Computed values

| Formula | System | Method | Remark | Activation barrier from the separately adsorbed reactants [eV] |
|---|---|---|---|---|
| formation of CH₃C(O)CHC(CH₂)O* + OH* from acac* + O* on the Ru(101̄1) facet | acac: acetylacetonate | optB88-vdW//rev-vdW-DF2 | the same calculation in rev-vdW-DF2 missed its lab check | 1.15 |
| reaction Rh(Cp)* + O* → Rh(cyclo[CCHCHCHCH])* + OH* on Rh(111) | - | r²SCAN+rVV10//rev-vdW-DF2 | the same calculation in rev-vdW-DF2 missed its lab check; the slab's lower magnetic state isn't used | 1.63 |
| the reaction CH2CHCH2O* + O* → CH2CHCHO* + OH* on Cu(111) | - | optB88-vdW//rev-vdW-DF2 | the same calculation in rev-vdW-DF2 missed its lab check | 0.78 |
| the reaction Mo(CO)6* + O* → Mo(CO)5* + CO2* on Mo(111) | - | optB88-vdW//rev-vdW-DF2 | the same calculation in rev-vdW-DF2 missed its lab check; a lower minimum lies just before the saddle | 1.34 |
| reaction CHCHCHCHCH* + O* → CHCHCHCHC* + OH* on the W(110) surface | - | r²SCAN+rVV10//rev-vdW-DF2 | the same calculation in rev-vdW-DF2 missed its lab check | 1.28 |
| the reaction CH3CH* + O* → CH3C* + OH* on Ni(111) | - | optB88-vdW//rev-vdW-DF2 | the same calculation in rev-vdW-DF2 missed its lab check | 1.13 |
| the reaction TaCl5* + H* → TaCl4* + HCl* on N-terminated ε-TaN(10-11) | - | optB88-vdW//rev-vdW-DF2 | the same calculation in rev-vdW-DF2 missed its lab check; a much lower path may exist; probably too high; only an estimate, as no saddle converged; a reactant or product has no intact minimum | 2.32 |
| elementary step *Zn(C₂H₅)₂ + *IrCl(CO)₃ → *Zn(C₂H₅)₂Cl + *Ir(CO)₃ on the Ir(111) surface | - | RPBE//rev-vdW-DF2 | a reactant or product has no intact minimum; further bonds break past the saddle | 0.09 |
| the reaction AlH(CH3)2Cl* + ScCl2* → Al(CH3)2Cl* + ScHCl2* on Al/Sc-terminated Al3Sc(111) | - | RPBE//rev-vdW-DF2 | the barrier may be too low, as DFT didn't follow the whole path; a lower minimum lies just before the saddle | 0.01 |
| the reaction Ni(iPr-amd)* + H* → Ni* + HiPr-amd* on Si-terminated NiSi2(111) | HiPr-amd: N,N'-diisopropylacetamidine, iPr-amd: N,N'-diisopropylacetamidinate | rev-vdW-DF2 | this method missed its lab check; a much lower path may exist | 1.63 |
| reaction between adsorbed Al(CH₃CH(CH₂)CH₃)3Cl and adsorbed Rh(CO)₂ that produces adsorbed Al(CH₃CH(CH₂)CH₃)2Cl and adsorbed Rh(CH₃CH(CH₂)CH₃)(CO)₂ on RhAl(110) terminated by aluminum and rhodium | - | RPBE//rev-vdW-DF2 | - | 0.52 |
| the reaction AlH(CH3)2I* + TiI3* → Al(CH3)2I* + TiHI3* on Al-terminated Al3Ti(110) | - | r²SCAN+rVV10//rev-vdW-DF2 | the same calculation in rev-vdW-DF2 missed its lab check; a bond is so stretched that an adsorbate may be little more than its pieces; the saddle is only one stage's, and another may be higher; the barrier may be far too high, as the path may not begin at the reactant's lowest pose; DFT didn't follow the whole path | 0.51 |